formula  system  theory  remark  result
amorphous multicomponent oxide with In, Ga and Zn cations in a mole ratio of 1:1:4  Zn atom (bonded to 5 O at 1.94 to 2.46 Å), defect-free, quenched sample 4  LAK on r2SCAN geometries  such values missed their lab check; a learned potential made the glass  quadrupole coupling C_Q of ⁶⁷Zn -23.8 MHz
amorphous multicomponent oxide with In, Ga and Zn cations in a mole ratio of 3:1:2  Zn atom (neighbours O at 1.84, 1.93 and 1.96 Å; nearest metal In at 2.84 Å; 2.28 Å from the defect) at an O vacancy (charge +2; the missing O was bonded to 1 In, 1 Ga and 2 Zn; nearest metals Zn at 2.3 Å, In at 2.7 Å, Zn at 2.7 Å, Ga at 2.9 Å and Ga at 3.3 Å)  LAK on r2SCAN geometries  such values missed their lab check; a learned potential made the glass  quadrupole coupling C_Q of ⁶⁷Zn 39.2 MHz; field-gradient asymmetry η 0.47
amorphous multicomponent oxide with In, Ga and Zn cations in a mole ratio of 1:3:2  Zn atom (bonded to 4 O; 3.98 Å from the defect) at an O vacancy holding one H (charge -1; as H on metal; the missing O was bonded to 1 In, 1 Ga and 1 Zn; nearest metals Zn at 1.5 Å, Ga at 1.6 Å, In at 2.4 Å, Ga at 3.1 Å and Zn at 3.3 Å)  HSE06 on r2SCAN geometries  such values missed their lab check; a learned potential made the glass; the structure isn't a minimum in HSE06; metals trap two of the electrons, and in HSE06 such forms are almost never as stable as charge +1  quadrupole coupling C_Q of ⁶⁷Zn 13.2 MHz
amorphous multicomponent oxide with In, Ga and Zn cations in a mole ratio of 2:1:1  Zn atom (neighbours O at 1.92, 1.93, 2.01 and 2.02 Å; nearest metal Zn at 2.83 Å; 2.23 Å from the defect) at interstitial H (charge +1; as a hydroxyl; nearest metals Zn at 2.2 Å, Ga at 2.4 Å, Zn at 2.4 Å, In at 2.6 Å and In at 2.8 Å)  DFT-r2SCAN  such values missed their lab check; a learned potential made the glass  quadrupole coupling C_Q of ⁶⁷Zn 15.4 MHz; field-gradient asymmetry η 0.59
melt-quenched amorphous InGaZnO$_{4}$ (quench rate 270 K/ps)  Zn atom (bonded to 5 O; 3.64 Å from the defect) at interstitial H (charge -1; as H on metal; nearest metals Zn at 1.7 Å, In at 1.8 Å, Ga at 2.5 Å, Zn at 3.3 Å and Zn at 3.3 Å)  LAK on r2SCAN geometries  such values missed their lab check; a learned potential made the glass; usually not the lowest form at this charge; the sign means little, as η is near 1  quadrupole coupling C_Q of ⁶⁷Zn 6.7 MHz
amorphous In-Ga-Zn oxide (In:Ga:Zn = 2:1:2)  Zn atom (bonded to 4 O; 3.90 Å from the defect) at an O vacancy (charge 0; the missing O was bonded to 3 In and 1 Ga; nearest metals Ga at 1.6 Å, In at 1.9 Å, In at 2.4 Å, In at 2.4 Å and Ga at 3.5 Å)  HSE06 on r2SCAN geometries  such values missed their lab check; a learned potential made the glass  quadrupole coupling C_Q of ⁶⁷Zn -28.7 MHz
amorphous multicomponent oxide with In, Ga and Zn cations in a mole ratio of 1:2:1  Zn atom (bonded to 4 O; 2.88 Å from the defect) at interstitial H (charge -1; as a hydroxyl; nearest metals Zn at 2.3 Å, Ga at 2.4 Å, Zn at 2.9 Å, In at 2.9 Å and Ga at 3.0 Å)  LAK on r2SCAN geometries  such values missed their lab check; a learned potential made the glass; metals trap two of the electrons, and in HSE06 such forms are almost never as stable as charge +1; includes a lasting rearrangement of the glass  quadrupole coupling C_Q of ⁶⁷Zn 25.7 MHz
amorphous multicomponent oxide with In, Ga and Zn cations in a mole ratio of 1:3:6  Zn atom (bonded to 4 O at 1.86 to 2.28 Å), defect-free, quenched sample 1  LAK on r2SCAN geometries  such values missed their lab check; a learned potential made the glass  quadrupole coupling C_Q of ⁶⁷Zn 45.0 MHz
amorphous In-Zn oxide (In:Zn = 1:3)  Zn atom (bonded to 4 O; 3.99 Å from the defect) at an O vacancy holding two H (charge 0; as two H on metals; the missing O was bonded to 1 In and 3 Zn; nearest metals Zn at 2.1 Å, Zn at 2.1 Å, Zn at 2.3 Å, In at 2.3 Å and Zn at 3.2 Å)  HSE06 on r2SCAN geometries  such values missed their lab check; a learned potential made the glass  quadrupole coupling C_Q of ⁶⁷Zn -17.8 MHz
amorphous multicomponent oxide with In, Ga and Zn cations in a mole ratio of 3:1:1  Zn atom (bonded to 3 O; to 4 O without the defect; 3.51 Å from the defect) at an O vacancy holding two H (charge +2; as one H on metal and a hydroxyl; the missing O was bonded to 1 In and 3 Zn; nearest metals In at 2.0 Å, Zn at 2.1 Å, Zn at 2.3 Å, Zn at 2.8 Å and Zn at 3.1 Å)  HSE06 on r2SCAN geometries  such values missed their lab check; a learned potential made the glass  quadrupole coupling C_Q of ⁶⁷Zn 54.4 MHz
amorphous multicomponent oxide with In, Ga and Zn cations in a mole ratio of 5:1:3  Zn atom (bonded to 4 O; to 5 O without the defect; 2.21 Å from the defect) at an O vacancy holding one H (charge +1; as H on metal; the missing O was bonded to 2 In and 1 Zn; nearest metals In at 2.1 Å, In at 2.1 Å, Zn at 2.2 Å, In at 3.2 Å and Zn at 3.2 Å)  LAK on r2SCAN geometries  such values missed their lab check; a learned potential made the glass  quadrupole coupling C_Q of ⁶⁷Zn -26.8 MHz
amorphous multicomponent oxide with In, Ga and Zn cations in a mole ratio of 1:1:2  Zn atom (bonded to 3 O and 1 H; to 4 O without the defect; 1.77 Å from the defect) at an O vacancy holding one H (charge +1; as H on metal; the missing O was bonded to 1 Ga and 2 Zn; nearest metals Ga at 1.8 Å, Zn at 2.0 Å, Zn at 2.5 Å, Zn at 3.5 Å and Zn at 3.7 Å)  DFT-r2SCAN  such values missed their lab check; a learned potential made the glass  quadrupole coupling C_Q of ⁶⁷Zn -24.6 MHz; field-gradient asymmetry η 0.62
amorphous In-Zn mixed oxide with a molar In-to-Zn ratio of 1:2  Zn atom (bonded to 4 O; 3.16 Å from the defect) at interstitial H (charge +1; as a hydroxyl; nearest metals Zn at 2.3 Å, In at 2.6 Å, In at 2.8 Å, In at 2.9 Å and Zn at 3.2 Å)  LAK on r2SCAN geometries  such values missed their lab check; a learned potential made the glass  quadrupole coupling C_Q of ⁶⁷Zn 21.1 MHz
amorphous multicomponent oxide with In, Ga and Zn cations in a mole ratio of 5:1:6  Zn atom (bonded to 4 O; to 5 O without the defect; 3.85 Å from the defect) at an O vacancy holding two H (charge +2; as one H on metal and a hydroxyl; the missing O was bonded to 1 In, 1 Ga and 1 Zn; nearest metals Zn at 1.7 Å, Ga at 2.0 Å, In at 2.8 Å, Zn at 3.3 Å and Zn at 3.3 Å)  HSE06 on r2SCAN geometries  such values missed their lab check; a learned potential made the glass; the sign means little, as η is near 1  quadrupole coupling C_Q of ⁶⁷Zn -15.0 MHz
amorphous Ga-Zn mixed oxide with a molar Ga-to-Zn ratio of 1:1  Zn atom (bonded to 4 O and 1 H; to 4 O without the defect; 1.88 Å from the defect) at interstitial H (charge -1; as H on metal; nearest metals Zn at 1.7 Å, Zn at 1.9 Å, Zn at 2.3 Å, Zn at 2.8 Å and Zn at 3.0 Å)  LAK on r2SCAN geometries  such values missed their lab check; a learned potential made the glass; usually not the lowest form at this charge; includes a lasting rearrangement of the glass  quadrupole coupling C_Q of ⁶⁷Zn -14.3 MHz
amorphous Ga-Zn mixed oxide with a molar Ga-to-Zn ratio of 2:1  Zn atom (bonded to 5 O at 2.00 to 2.15 Å), defect-free, quenched sample 1  r2SCAN with semicore states  such values missed their lab check; a learned potential made the glass  quadrupole coupling C_Q of ⁶⁷Zn 16.7 MHz
amorphous In-Zn mixed oxide with a molar In-to-Zn ratio of 1:5  Zn atom (bonded to 4 O and 1 H; to 4 O without the defect; 1.78 Å from the defect) at an O vacancy holding two H (charge 0; as two H on metals; the missing O was bonded to 1 In and 3 Zn; nearest metals Zn at 2.0 Å, Zn at 2.1 Å, In at 2.4 Å, Zn at 2.6 Å and Zn at 2.6 Å)  DFT-r2SCAN  such values missed their lab check; a learned potential made the glass  quadrupole coupling C_Q of ⁶⁷Zn 29.0 MHz; field-gradient asymmetry η 0.27
amorphous In-Zn mixed oxide with a molar In-to-Zn ratio of 1:1  Zn atom (bonded to 4 O; 3.55 Å from the defect) at interstitial H (charge -1; as H on metal; nearest metals Zn at 1.7 Å, Zn at 1.8 Å, In at 2.8 Å, Zn at 2.9 Å and Zn at 3.1 Å)  LAK on r2SCAN geometries  such values missed their lab check; a learned potential made the glass; usually not the lowest form at this charge  quadrupole coupling C_Q of ⁶⁷Zn 43.8 MHz